## bare rutile SnO2(110), ordered monolayer of the thiol C12H26S (R-SH → RS* + H*, R = dodecyl, H* on a surface anion)
optB88-vdW on rev-vdW-DF2 geometries results
remark: this kind of calculation missed its lab check; sensitive to the slab's thickness; at one density or more, the slab's gap closes, so charge may pass between its sides
packing density with the lowest energy per molecule (out of 2.33, 3.11 and 4.66): 2.33 molecules/nm²

## HCl-adsorbed Si(100) (θ = 6.8 HCl/nm², clean starting surface: p(2×2), buckled dimers), removal of one surface atom as SiCl2(g), 1.18 nm² cell
r2SCAN+rVV10 results
remark: not checked against measurements; a rebuilt layer, which a real surface needn't reach; an upper bound
removal energy (at the easiest site found, with any ligands taken from the surface): 1.94 eV